crystal & space group & theory & largest spin moment within a sphere [μB] & experiment \\
\hline
V2O3 & P-1 & r2SCAN+U & 1.52 & V2O3 (monoclinic, C2/c): ordered moment = 1.2 μB (for V, low-temperature insulating phase) \\